Simulation summary

| Formula | Method | Remark | Reaction threshold energy from thermochemistry at 0 K [eV] |
|---|---|---|---|
| gas-phase ion-pair formation e⁻ + WO2(NMe2) → WO2⁻ + NMe2⁺ + e⁻ | CCSD(T)//ωB97X-D3(BJ) | not checked against measurements; spin-contaminated; a ground state's spin is unsure; the ion is taken intact, though it has a lower isomer | 11.17 |
| gas-phase dissociative electron attachment e⁻ + MoMe(CO)3 → MoMe(CO)2⁻ + CO | PBE0-D3(BJ)//ωB97X-D3(BJ) | not checked against measurements; a ground state's spin is unsure | 0.26 |
| gas-phase DEA pathway from Mg(OH)2 to the fragment anion OH⁻ and its neutral counterpart Mg(OH) | ωB97M-V//ωB97X-D3(BJ) | not checked against measurements | 3.00 |
| CO⁺ + RuH(CO)2 + 2e⁻ fragmentation channel of gas-phase RuH(CO)3 under electron impact | PBE0-D3(BJ)//ωB97X-D3(BJ) | not checked against measurements | 15.70 |
| the gas-phase dissociative ionization e⁻ + GaCl2(NSi2H6) → GaCl(NSi2H6) + Cl⁺ + 2 e⁻ | CCSD(T)//ωB97X-D3(BJ) | not checked against measurements | 17.20 |
| the gas-phase ion-pair formation e⁻ + Mo(NtBu)2(OH) → Mo(NtBu)2⁺ + OH⁻ + e⁻ | ωB97M-V//ωB97X-D3(BJ) | not checked against measurements | 9.37 |
| gas-phase electron-impact dissociative ionization ZrI + e⁻ → Zr⁺ + I + 2e⁻ | PBE0-D3(BJ)//ωB97X-D3(BJ) | not checked against measurements; includes a large, rough spin-orbit shift; a ground state's spin is unsure; an atom's spin-orbit lowering may be too small | 9.95 |
| gas-phase ion-pair formation e⁻ + AlMe3(CO) → AlMe2(CO)⁺ + CH3⁻ + e⁻ | CCSD(T)//ωB97X-D3(BJ) | not checked against measurements | 9.23 |
| gas-phase DEA pathway from AlCl(NH2) to the fragment anion NH2⁻ and its neutral counterpart AlCl | PBE0-D3(BJ)//ωB97X-D3(BJ) | not checked against measurements | 1.98 |
| the gas-phase dissociative ionization e⁻ + Si(SiCl3) → Si⁺ + SiCl3 + 2 e⁻ | PBE0-D3(BJ)//ωB97X-D3(BJ) | not checked against measurements | 10.99 |
| NH3⁺ + SbCl3 + 2e⁻ fragmentation channel of gas-phase SbCl3(NH3) under electron impact | ωB97M-V//ωB97X-D3(BJ) | not checked against measurements | 10.53 |
| gas-phase ion-pair formation e⁻ + SnH3(OiPr) → SnH3⁻ + OiPr⁺ (rearranged) + e⁻ | ωB97M-V//ωB97X-D3(BJ) | not checked against measurements | 7.00 |